| Formula | Space group | Case | Theory | Result |
|---|---|---|---|---|
| C₁₅H₇Cl₂N₄O₂ | P2₁/c, No. 14 | at 2 GPa | r²SCAN+D3(BJ) | hole effective mass mh* harmonically averaged over directions 0.829 m_0 |
| Ba₂MnTeO₆ | Fm3̄m, No. 225 | - | r2SCAN | VRH Poisson's ratio 0.275; polycrystalline longitudinal elastic wave velocity vl 5.807 km s⁻¹; transverse acoustic velocity vT in polycrystalline form 3.234 km s⁻¹; ΘD (elastic) 446.1 K |
| ordered Hg₀.₂₅Cd₀.₇₅S₀.₇₅Te₀.₂₅ | P3m1, No. 156 | - | r2SCAN | average volume per atom 27.9 Å³/atom |
| CuH4WNTe4 | I-4 | - | rev-vdW-DF2 | calculated bandgap energy 0.63 eV |